Simulation summary

Cs₄PoO₅ in I4 by r2SCAN => electron DOS mass mde 0.87 m_0, effective conduction band density of states (300 K) 2e+19 cm^-3, E_CB2 − E_CB1 3.18 eV, mh* 39 m_0, effective hole mass for density of states calculations 23 m_0, valence-band effective DOS at 300 K 2.8e+21 cm^-3
La₂MgRh₃Sb₄ in P-4m2 by r2SCAN => per-atom electron population of the occupied Sb(5s) states 1.5, band center ε_5s − EF of occupied Sb states -10.12 eV, per-atom electron population of the occupied Sb(5p) states 3.5, band center ε_5p − EF of occupied Sb states -3.63 eV
ZrMn₂Ni₉ in P4/mmm by r2SCAN => E_f -0.24 eV per atom
WNi₂Rh₃ in Cmmm by r2SCAN => volume 13.1 A^3/atom
In2GaNpCl6 in R3 by r²SCAN+U => E_VBM − E_VBM(opposite spin) 0.79 eV, CBM offset between the two spin channels 0.25 eV
CdS₆I₂ in C2/m by r²SCAN+rVV10 shifted to the HSE06 gap => direct absorption onset at α = 1 μm⁻¹ 3.23 eV, calculated absorption onset energy minus bandgap 0.47 eV, direct absorption onset at α = 10 μm⁻¹ 3.56 eV, direct absorption coefficient at 589 nm 0.00 per μm, limiting efficiency of a 0.5-micrometre-thick solar cell based on the direct absorption spectrum 2.9 %
C₁₂H₁₄N₂O₃S in P-1 by r²SCAN+rVV10 shifted to the HSE06 gap => direct absorption onset at α = 1 μm⁻¹ 4.20 eV, calculated absorption onset energy minus bandgap 0.00 eV, direct absorption onset at α = 10 μm⁻¹ 4.45 eV, direct absorption coefficient at 589 nm 0.00 per μm, limiting efficiency of a 0.5-micrometre-thick solar cell based on the direct absorption spectrum 0.0 %
Cr2FeAl in F-43m by r2SCAN => mean local plus induced spin moment per Fe atom 0.69 μ_B
K3Lu(BO3)2 in Pnnm by r2SCAN => energy above the convex hull 0.0 meV/atom, energy of cohesion 5.72 eV per atom, mass per unit volume 3.97 g/cc
MnFe₂Ni in I4/mmm by r²SCAN + SOC => net spin magnetization 0.52 T
YbPuO₄ in R-3m by r²SCAN shifted to the HSE06 gap => direct absorption onset at α = 1 μm⁻¹ 3.35 eV, calculated absorption onset energy minus bandgap 0.79 eV, direct absorption onset at α = 10 μm⁻¹ 4.04 eV, direct absorption coefficient at 589 nm 0.00 per μm, limiting efficiency of a 0.5-micrometre-thick solar cell based on the direct absorption spectrum 1.9 %
Zr₈NbBi₂ in C2/m by r2SCAN => elastic constant C46 12.7 GPa
ZrFe₂B₂ in I4/mmm by r2SCAN => bulk modulus K 222 GPa
Sn₄SbAs₂ in I-42m by r²SCAN+rVV10 => bulk modulus K 39 GPa
Au₂InSn₂ in P2₁/m by r2SCAN => ρ × λ (worst axis) 17.1 ×10⁻¹⁶ Ω m²
LiTiI₄ in P2/m by r²SCAN+U+rVV10 => mean local plus induced spin moment per Ti atom 1 μ_B
LiCrV(P₂O₇)₂ in P1 by r²SCAN+U => per-atom electron population of the occupied O(2p) states 5.0, O 2p-band center vs. VBM (occupied states) -3.92 eV
Ca₂NiIrZn in Imm2 by r2SCAN => ρ × λ (worst axis) 25.2 ×10⁻¹⁶ Ω m²
La2ScIr4Si3 in P-4m2 by r2SCAN => average QTAIM atomic volume of La 19.9 Å³, average QTAIM atomic volume of Sc 10.3 Å³, average QTAIM atomic volume of Ir 23.6 Å³, average QTAIM atomic volume of Si 13.2 Å³
HfSbS4 in C2/m by r²SCAN+rVV10 (remark: metallic, and in good metals electrons carry most of the heat) => bulk/shear modulus ratio 1.57, longitudinal acoustic velocity 3.59 km/s, vt 2.11 km/s, average sound velocity 2.34 km/s, Debye temperature (ΘD) 244 K, minimum lattice thermal conductivity κ_min 0.53 W/m·K
RbTiBr₃ in P-1 by r²SCAN+U+rVV10 => elastic constant C44 10.7 GPa, elastic constant C55 2.9 GPa, elastic constant C66 3.4 GPa, elastic constant C14 1.0 GPa, elastic constant C15 -4.3 GPa, elastic constant C16 -5.4 GPa
HfPd₆Ge in Cmmm by r2SCAN => Drude plasma frequency 2.75 eV, rms Fermi velocity ⟨v_F²⟩^(1/2) 4.40 ×10⁵ m/s, ρλ 30.9 ×10⁻¹⁶ Ω m², lowest free-carrier plasma energy 2.50 eV, ωp,max 3.08 eV, ρλ product along the best axis 26.7 ×10⁻¹⁶ Ω m²
TiFeAl₅ in P4/mmm by r2SCAN => average QTAIM charge of Ti 1.01 e, average QTAIM charge of Fe -3.88 e, average QTAIM charge of Al 0.57 e
La₂Rh₄AlSi₃ in P-4m2 by r2SCAN => N(EF) 0.70 per eV per atom
PdAgSn in P4/nmm by r2SCAN => per-atom electron population of the occupied Sn(5p) states 2.7, band center ε_5p − EF of occupied Sn states -3.60 eV
SrAu6Ge in R-3m by r2SCAN => per-atom electron population of the occupied Au(5d) states 9.7, band center ε_5d − EF of occupied Au states -4.34 eV, per-atom electron population of the occupied Ge(4s) states 1.6, band center ε_4s − EF of occupied Ge states -9.10 eV, per-atom electron population of the occupied Ge(4p) states 3.1, band center ε_4p − EF of occupied Ge states -3.98 eV
ScAu₂Zn₂Ga₂ in R-3m by r2SCAN => volume 17.3 A^3/atom
K₃Sn₅Cl₃F₁₀ in Cmcm by r²SCAN+rVV10 shifted to the HSE06 gap => refractive index at 589 nm for light polarized along a 1.92, b-axis refractive index at 589 nm 1.81, refractive index nc at 589 nm 1.98
VFe₃ in Fm-3m by r2SCAN => wavelength of the dip in R(λ) 670 nm, reflectivity at the bottom of the spectral dip 49 %
Zr₄Nb₂Ga₃C₃ in C2/c by r2SCAN => rigidity modulus 97.2 GPa, modulus of elasticity in tension 241 GPa, ν 0.24, mass per unit volume 6.89 g/cc, bulk modulus 154 GPa, A^U 0.06
Na2ThGeSe4 in P2/m by r²SCAN+rVV10 => me* 0.94 m_0
V2FeRh in P4/mmm by r2SCAN => electric field gradient Vzz at Rh 0.32 ×10²¹ V/m², η of the EFG at Rh 0.00